DFT results

formula	symmetry	case	functional	remark	result
gaseous MoF4(OH)	-	name: tetrafluoro(hydroxo)molybdenum	PBE0-D3(BJ)//ωB97X-D3(BJ)	not checked against measurements; a structure keeps a stray imaginary mode	adiabatic ionization potential 9.51 eV
gaseous HfCl	-	name: hafnium monochloride	binary-encounter-Bethe (BEB) theory on Hartree-Fock orbitals with an ωB97M-V threshold	not checked against measurements; its ionization threshold is unsure; Hartree-Fock's electronic state may differ from DFT's	σ$_{ion}$ (total, electron impact, 8 eV) 0.284 Å²; σ$_{ion}$ (total, electron impact, 10 eV) 1.25 Å²; σ$_{ion}$ (total, electron impact, 12 eV) 2.13 Å²; σ$_{ion}$ (total, electron impact, 15 eV) 3.60 Å²; σ$_{ion}$ (total, electron impact, 20 eV) 5.72 Å²; σ$_{ion}$ (total, electron impact, 30 eV) 7.85 Å²
reaction Ta(N(CH3)2)4N* → Ta(N(CH3)2)3N* + N(CH3)2* on N-terminated ε-TaN(10-11)	-	-	optB88-vdW//rev-vdW-DF2	this method puts whole depositions too far uphill	reaction energy with each species adsorbed separately -1.85 eV
zinc-blende AlP	-	V_P, BTE-RTA, T = 300 K, q = +1, n$_{def}$ = 1e20 cm⁻³, carrier-phonon scattering not included	r2SCAN + T-matrix and Boltzmann transport	this method missed its lab check on dopants that give free carriers; the defect's scattering is probably a little low; a lower structure may have been missed; this charge state may not be the stable one; rough, as an atom is too loosely held to be harmonic	upper cutoff frequency for 50% of the cumulative phonon thermal conductivity 3.1 THz; mean free path below which phonons carry 50% of the heat 37 nm
tetragonal perovskite BaO$_3$Ti	-	barium-site germanium ($\mathrm{Ge_{Ba}}$)	hybrid DFT (HSE06)	the perfect host is probably unstable at 0 K	closest germanium–oxygen distance, charge state +2 1.79 Å; displacement of Ge from the lattice site in charge state +2 1.40 Å; closest germanium–oxygen distance, charge state +1 1.91 Å; displacement of Ge from the lattice site in charge state +1 1.09 Å; closest germanium–oxygen distance, charge state 0 1.95 Å; displacement of Ge from the lattice site in charge state 0 0.82 Å
gas-phase metathesis of NbI$_5$ with SiH$_3$N(CH$_3$)$_2$ to form Nb(N(CH$_3$)$_2$)I4 and SiH$_3$I	-	-	ωB97X-D3(BJ)	-	molar reaction entropy Δ$_r$S at T = 298 K and p = 1 bar 0.7 J/(mol K); zero-point energy correction to the reaction enthalpy -1.0 kJ/mol
cubic In$_2$O$_3$	-	indium-site magnesium ($\mathrm{Mg_{In}}$), In position of site symmetry C2, defect charge -1, electron-phonon scattering not included	HSE06 (partly with r2SCAN force constants) + T-matrix and Boltzmann transport	the same calculation in r2SCAN missed its lab check on dopants that give free carriers; the defect's scattering is probably a little low	critical defect concentration for a 10% drop in κ$_L$ at 300 K 2.5e+20 cm^-3
SiMe3Cl adsorbed on GaN(0001), with OH on three in four of the top Ga atoms and H2O on the rest	-	coverage 0.95 per nm², reacted: split into SiC3H10O (with OH from the surface, unbound) and Cl (on Ga), 1 Si-Cl bond opened	ωB97M-V//r2SCAN+rVV10	not checked against measurements; the slab has an unscreened polarization field; the surface is metastable, as it has a lower form; other products may be lower	reactive adsorption energy E$_{ads}$ vs. gas-phase adsorbate (more negative = stronger binding) -1.29 eV
elementary step *Al(N(CH$_3$)$_2$)2F → *Al(N(CH$_3$)$_2$)F + *N(CH$_3$)$_2$ over the Al-terminated Al$_3$Ta (110) facet	-	-	r2SCAN+rVV10//rev-vdW-DF2	the same calculation in rev-vdW-DF2 missed its lab check	forward activation barrier from the adsorbed reactant 1.07 eV; energy of the activated complex relative to the reactant in the gas phase -2.30 eV
bare W(110) versus amorphous Si$_3$N$_4$ with 4.3 NH$_2$ and 4.3 NH per nm²	-	initial uptake of HfCl4 after the inhibitor butyl(dimethylamino)dimethylsilane (100 Pa; a full layer wherever it stays), precursor pressure of 10 Pa	transition-state theory on r2SCAN+rVV10 (no better than guessing on published processes)	this method missed its lab check on sticking probabilities; first steps on ideal surfaces, not a film's selectivity; one patch of a glass that a learned potential made; the slab has a lower form; this approach missed its lab check on selectivity; uptake on Si3N4 may be too high; uptake on W(110) is rough	log10 uptake rate on W(110) minus log10 uptake rate on Si$_3$N$_4$ at 150 °C 0.0
F-decorated MoS$_2$ single layer, 2.9 F adatoms per nm²	-	removal of one surface atom as SF4(g), simulation cell with a 1.40 nm² cross-section parallel to the surface	r2SCAN+rVV10	not checked against measurements; a rebuilt layer, which a real surface needn't reach; an upper bound; its electronic state is in doubt	energy of removal at the most favourable site found, using surface ligands where any are needed 8.20 eV
Sn(NMe2)4 adsorbed on TiN(111), with a full layer of O in the places of the next N, and H on one O in three	-	coverage 1.08 per nm², reacted: split into SnC6H20N3 (with H2 from the surface, unbound) and C2H7N (with H from the surface, unbound), 1 Sn-N bond opened	rev-vdW-DF2	not checked against measurements; an idealized termination; other products may be lower	reactive adsorption energy E$_{ads}$ vs. gas-phase adsorbate (more negative = stronger binding) -4.64 eV
a bilayer of WSSe (Se-W-S from the bottom) on MoSe2 with its upper layer shifted 5/12 of the cell's long diagonal from AbA AcA stacking	-	sites lettered from the bottom, anions in capitals, strained to a common lattice, AbA BaB is at 1/3	r2SCAN+rVV10	not checked against measurements	energy measured from that of the AbA BaB registry 10.48 meV per unit cell; vertical separation between the closest atomic planes of neighboring layers 3.340 Å; potential step (top vacuum minus bottom vacuum) -672.0 mV
H$_2$S adsorbed on bare rutile-phase TiO$_2$(110)	-	coverage 0.87 × 10¹⁴ cm⁻², molecular state	r2SCAN+rVV10	-	shortest S-Ti bond length between adsorbate and surface 2.71 Å; shortest H-bond distance r(H···O), adsorbate S-H donor 2.13 Å; largest change in d(S–H) from the free to the adsorbed molecule 0.014 Å
AsBaCu	P6$_3$/mmc, hexagonal	cell and coordinates from the r²SCAN meta-GGA	LAK + Boltzmann transport with a constant relaxation time	the same calculation in r2SCAN missed its lab check on Hall coefficients for a constant mean free path; without dispersion, so weakly bound layers or chains may lie too far apart; its Fermi surface is small, so slight doping could change this greatly; it has a gap, or nearly one, in some functional, so may be no metal; the mean Hall coefficient's sign depends on the scattering that is assumed; so anisotropic that a polycrystal's value can lie far from the mean	ordinary R$_H$ (B ∥ a, B → 0, 295 K) -2.10 ×10⁻¹⁰ m³/C; weak-field ordinary Hall constant at 295 K for a c-axis field (positive if hole-like) 759 ×10⁻¹⁰ m³/C; direction-averaged ordinary low-field Hall coefficient R$_H$ at 295 K (negative for electrons) 252 ×10⁻¹⁰ m³/C
V_O near the GeO$_2$/Ge(001) interface	-	interface 2, depth 0.1 Å into a-GeO$_2$, 2 germanium neighbors	HISS	one site in one model; shallow levels aren't counted	most stable charge state over the full Ge bandgap 0.00 e